First-principles data

| Crystal | Symmetry | System | Theory | Remark | Result |
|---|---|---|---|---|---|
| TiNbO₃N | Imm2 | - | r2SCAN | - | volume per atom 12.3 Å³/atom |
| LaBi₃Sn₃Se₃S₉ | R3c | - | HSE06 | - | theoretical Eg^dir 2.28 eV |
| Ga2SbAs | Pmn21 | - | r2SCANh | - | volume per atom 25.5 Å³/atom |
| InSCl | P3m1 | - | r2SCAN+rVV10 | - | formation enthalpy -0.99 eV atom⁻¹ |
| BaLaVMoO6 | F-43m | - | r2SCAN | - | formation enthalpy -2.90 eV atom⁻¹ |
| B₂P₂H₇F₃ | P1 | - | r2SCAN+rVV10 | - | volume per atom 11.2 Å³/atom |
| SiB₄CP₄ | R3m | - | r2SCAN | - | formation enthalpy -0.39 eV atom⁻¹ |
| ScGe₃ | Cmcm | - | r2SCAN, from the Fermi surface | - | mean plasma frequency 5.31 eV |
| Zn₁₂GaAl₃Sb₈Te₁₀ | P2₁ | - | r2SCAN+rVV10 | - | net magnetization 0.00 Bohr magnetons per atom |
| Li₄ON₂ | Imm2 | - | PBEsol | - | shear modulus G 30 GPa; modulus of elasticity 72 GPa |
| YSc₆Se₈ | Fm-3m | - | PBEsol | - | incompressibility 79 GPa |
| VB₃ | R-3m | (20-25) slab | r2SCAN | - | surface energy γ 2.89 J/m^2 |
| Re₂SeS₃ | P-1 | - | vdW-DF-cx | - | volume per atom 18.8 Å³/atom |
| Cu₂MgS₃ | Cc | - | r2SCAN, from the optical spectrum | - | intraband plasma frequency 2.69 eV |
| LiTb₂Ni₆Al₇Si₂ | Cmmm | - | r2SCAN | - | formation enthalpy -0.63 eV atom⁻¹ |
| Hg₃Au₂Te₄ | I-42m | - | r2SCAN+rVV10 | - | theoretical Eg 0.00 eV |
| HgW₂Se₄ | P-3m1 | - | HSE06 with spin-orbit coupling | - | theoretical Eg 0.79 eV |
| CaHf4TiCo4NiSb6 | P3m1 | - | r2SCAN | - | volume per atom 19.6 Å³/atom |
| ScZr4C4O | I4/m | element: O | a learned potential, harmonic, on a structure that the potential relaxed and DFT didn't | - | wavenumber of the lowest-lying q = 0 optical phonon computed with an ML potential (negative for an unstable mode) 207 1/cm; highest zone-centre mode wavenumber from an ML force field neglecting LO/TO splitting 642 1/cm; phonon ω_min over cell-doubling q (ML potential, < 0 if imaginary) 122 1/cm; wavenumber of the largest imaginary mode from a machine-learned force field (written as negative, 0 if absent) 0 1/cm; maximum phonon frequency (machine-learning potential) 677 1/cm; average phonon frequency from a machine-learning interatomic potential 375 1/cm |
| Rb₂I₄O₁₁ | P1 | - | HSE06 | - | volume per atom 19.3 Å³/atom |
| Ge₃Te₂Cl₆ | P-3 | - | r2SCAN+rVV10 | - | formation enthalpy -0.74 eV atom⁻¹ |
| KHgCl₃ | Pnma | - | r2SCAN+rVV10 | - | net magnetization 0.00 Bohr magnetons per atom |
| Sc₁₀O₆Se₉ | P-1 | temperature: 300 | Boltzmann equation in PET-MAD, on a structure that the potential relaxed and DFT didn't | - | relative coherence contribution to the lattice thermal conductivity at 300 K (BTE, machine-learned potential) 19.11 %; four-phonon scattering rate normalized to the total rate for heat-carrying phonons at 300 K (BTE with MLP force constants) 5.7 %; phonon mean free path at 50% cumulative lattice thermal conductivity at 300 K (BTE, machine-learning potential) 36.7 nm; κ_lat (a axis, 300 K, MLIP-BTE) 2.78 W m⁻¹ K⁻¹; bb component of the lattice thermal conductivity tensor at 300 K (BTE with MLIP force constants) 2.49 W m⁻¹ K⁻¹; c-axis lattice thermal conductivity at 300 K from the Boltzmann transport equation with a machine-learned potential 2.47 W m⁻¹ K⁻¹ |
| LiPtTe | F-43m | - | r2SCAN+rVV10 | - | volume per atom 19.3 Å³/atom |
| Ge3W4S11 | P-3 | - | r2SCAN+rVV10 | or more | maximum eigenvalue of the hole effective-mass tensor 50 m0 |
| InSbSe | P2/m | - | r2SCAN+rVV10 | - | formation enthalpy -0.42 eV atom⁻¹ |
| Cs5Co9CuAs10 | P4/n | - | r2SCAN | the magnetic order is undecided | net magnetization 0.13 Bohr magnetons per atom |
| MgGeTeO6 | P42nm | (110) surface | r2SCAN | - | surface energy γ 1.29 J/m^2 |
| Pd₆PbSn | P4/mmm | (113) slab | r2SCAN | - | WF 4.50 eV |
| LiBe₂BO₄ | I-4 | - | r2SCAN | - | net magnetization 0.00 Bohr magnetons per atom |
| NaCu₂O₃ | Pmmn | - | r2SCAN | - | density 4.60 g/cm³; energy above the lowest-energy combination of other phases 62 meV per atom; cohesive energy (E_coh) 3.86 eV atom⁻¹; electronic DOS g(EF) 0.28 per eV per atom |
| Ca3SbBO3 | P63/mmc | - | HSE06 | - | theoretical Eg^dir 3.22 eV; theoretical band gap including spin-orbit coupling 2.72 eV |